Computed values

formula	symmetry	functional	remark	formation enthalpy [eV atom⁻¹]
tetragonal LiAgClBr	P4/mmm	revTPSS	doubtful: it includes the strain energy of another functional's geometry	-1.00
trigonal CuGeSb2Se5	P3m1	r2SCAN	doubtful: it includes the strain energy of another functional's geometry	-0.19
Si3C2Ge	P3m1	PET-OMat-S (machine-learned potential)	doubtful: it includes the strain energy of another functional's geometry	0.14
orthorhombic BaSrRu2O6	Imm2	AM05	-	-1.88
monoclinic InGaAl2N4	Pm	PET-OMat-S (machine-learned potential)	-	-0.80
Mg2Ga2O5	P21/m	PBE	-	-2.23
ZrSiC2	Pm	r2SCAN	doubtful: it includes the strain energy of another functional's geometry	-0.35
tetragonal Ce2InO2	I4/mmm	SCAN	doubtful: it includes the strain energy of another functional's geometry	-2.66